DFT results

[ωB97X-D3(BJ)] Al(CH₃)₃···HOSiH₂OSiH₂OH reactant complex on the gas-phase pathway to Al(OSiH₂OSiH₂OH)(CH₃)₂ + CH₄, singlet; second reactant: a molecular model of a pair of neighbouring silanols; surface modeled: silica: interatomic distance R(Al-C) for the bond cleaved during the reaction = 1.99 Å, Mayer bond order of the Al–C bond broken in the reaction = 0.99, interatomic distance R(H-O) for the bond cleaved during the reaction = 0.97 Å, Mayer bond order of the H–O bond broken in the reaction = 0.89, r_Al–O (bond formed during the reaction) = 2.02 Å, MBO(Al–O) for the bond formed during the reaction = 0.42
[rev-vdW-DF2] CH2CHCHCHO adsorbed on Rh(111): shortest interfacial C–Rh bond, adsorbate C to surface Rh = 2.15 Å, shortest interfacial O–Rh bond, adsorbate O to surface Rh = 2.06 Å, max. C-C bond length (adsorbate) = 1.46 Å, d_C–O of the adsorbed species = 1.31 Å
[r2SCAN+rVV10] regular Al-O bond near the a-Al₂O₃/a-SiO₂ interface, 0.6 Å into the amorphous Al2O3 from interface 1, total charge 0, reaction: Al-O + H2 → Al-H + H-O (remark: one path at one site in one model; not checked against measurements): ETS − EIS = 2.07 eV, activation energy for the reverse reaction, Ea,r = 0.66 eV, ΔE = E_final − E_initial = 1.41 eV
[a collision-limit estimate on PBE0-D3(BJ) with Lindemann falloff] gas-phase reaction Zr(CH3O)(MeCp)2(CH3) → Zr(CH3O)(MeCp)(CH3) + MeCp (remark: not checked against measurements): log10 of an upper bound on the rate constant in s⁻¹ at 300 °C, in 100 Pa of N₂ = -11.8
[rev-vdW-DF2//r2SCAN+rVV10] amorphous Al₂O₃ surface with an OH density of 7.2 nm⁻², reaction Mo(C6H6)2 → Mo(C6H6)* + C6H6 at a full inhibitor layer of (dimethylamino)trimethylsilane (bound by SiMe3(NMe2) + H* → SiC3H9* + C2H7N; 2.7 per nm²), less one molecule per cell,, 1.11 nm² cell (remark: not checked against measurements; a structure isn't fully relaxed; from a constrained structure, not a true saddle; one patch of a glass that a learned potential made; the slab has a lower form; the true top may be higher): ΔE‡ relative to the separated reactants = 0.66 eV, shift of the transition-state energy by the inhibitor, inhibited less uninhibited surface, each at its best site = -0.41 eV
[r2SCAN+rVV10 in VASP] Si(nPr)(OMe)3 adsorbed on Si0.5Ge0.5(100)-(2×1), with one H on each dimer atom, coverage 0.41 per nm², intact (remark: not checked against measurements; one random arrangement of the alloy): adsorption energy, negative when adsorption is favourable = -0.52 eV
[r2SCAN+rVV10] W(110) with 0.9 F/nm² on the terrace, etch step *WF2 + *F → WF3(g) (the W is an adatom, and takes F from the terrace), 1.13 nm² cell (remark: not checked against measurements): reaction energy to the adsorbed products, before desorption = 0.06 eV
[r2SCAN] non-crystalline In–Ga–Zn oxide with [In]:[Ga]:[Zn] = 1:3:2, O atom (bonded to 2 Ga and 1 Zn; 2.96 Å from the defect) at an O vacancy (charge 0; the missing O was bonded to 3 Ga; nearest metals Ga at 1.4 Å, Ga at 1.6 Å, Ga at 3.3 Å, Zn at 3.3 Å and Zn at 3.3 Å) (remark: not checked against measurements; a learned potential made the glass; with the core hole its sign may differ): initial-state O 1s binding energy relative to the average for oxygen in the defect-free film = -0.29 eV, initial-state O 1s core-level binding energy shift relative to the same atom in the defect-free structure = -0.13 eV
[ωB97X-D3(BJ)] gaseous Mo(PhEt)(CO)2⁺, doublet, cation of: dicarbonyl(ethylbenzene)molybdenum: shortest distance from the central molybdenum atom to a ligand carbon atom = 2.034 Å, maximum centre-to-ligand Mo–C distance = 2.373 Å, ∠C–Mo–C = 83 °, C-Mo-PhEt angle = 124 degrees
[r2SCAN with HSE06 band edges] Al₃N₄Y (Cm), Co-for-Al substitution, an ordered alloy, on the 2a site with 4 N neighbours at a mean 1.96 Å (remark: less sure for a partly filled d or f shell; the host's gap may be too narrow; this method missed its lab check): (+2/+1) charge transition level above the VBM = 0.59 eV, (+2/+1) charge transition level below the CBM = 3.12 eV, (+1/0) charge transition level above the VBM = 0.91 eV, (+1/0) charge transition level below the CBM = 2.80 eV, (0/−1) charge transition level above the VBM = 1.79 eV, (0/−1) charge transition level below the CBM = 1.92 eV
[HSE06 on r2SCAN+rVV10 geometries] HfO₂ in the centrosymmetric, antipolar orthorhombic Pbca structure, clamped to the polar phase's (011) plane at -2% biaxial strain, in its own lowest orientation (remark: not checked against measurements): ΔE_HOMO relative to the polar Pca2_1 film, aligned at the anions = -0.15 eV, lowest unoccupied level relative to that of the polar Pca21 film, aligned at the anions = -0.18 eV
[RPBE//rev-vdW-DF2] adlayer of Cp on Si-terminated ZrSi2(021) (axes c < a < b), 1.53 nm² cell (remark: not checked against measurements): mean formation energy per adsorbate at 4.6 per nm², against CH₄(g) and H₂(g) = 7.31 eV, mean formation energy per adsorbate at 5.2 per nm², against CH₄(g) and H₂(g) = 7.54 eV